DFT results

BaFe2Si2(101) surface (space group I4/mmm), 3.8 Å thick / GGA-PBEsol / magnetic moment per atom: 0.59 Bohr magnetons per atom